First-principles data

CaY2Au2AgIn3 in Ima2 by HSE06 (remark: doubtful: it includes the strain energy of another functional's geometry) => ΔHf -0.7 eV/atom
Mg7CdS5Se3 in No. 156 by SevenNet-0 (machine-learned potential) => ΔHf -1.2 eV/atom
Sb4S3Se2Te in No. 156 by SevenNet-l3i5 (machine-learned potential) (remark: doubtful: it includes the strain energy of another functional's geometry) => ΔHf -0.2 eV/atom
AlScAgLiS4 in No. 82 by HSE06 => ΔHf -1.4 eV/atom
silver(I) oxide (Ag2O) in No. 166 by vdW-DF-cx (remark: doubtful: it includes the strain energy of another functional's geometry) => ΔHf -0.1 eV/atom; vs lab value: Ag2O (Pn-3m): formation enthalpy -31.05 kJ/mol (298.15 K)
Hf2VIn in P4/mmm by LDA (remark: doubtful: it includes the strain energy of another functional's geometry) => ΔHf -0.1 eV/atom
Bi3O4Br in No. 123 by r²SCAN => ΔHf -1.3 eV/atom
Co2RuW2Si4 in No. 156 by GGA-PBEsol => ΔHf -0.3 eV/atom
La3FeInS7 in P63 by r²SCAN (remark: not the ground state; doubtful: the run may have ended in a false, metastable or unconverged electronic or spin state) => ΔHf -1.8 eV/atom
Hf6TaZr in No. 38 by HSE06 => ΔHf 0.1 eV/atom
AlPtNb in No. 189 by optPBE-vdW (remark: doubtful: it includes the strain energy of another functional's geometry) => ΔHf -0.6 eV/atom
Ni5Au3 in No. 119, FM spin arrangement by r²SCAN => ΔHf 0.1 eV/atom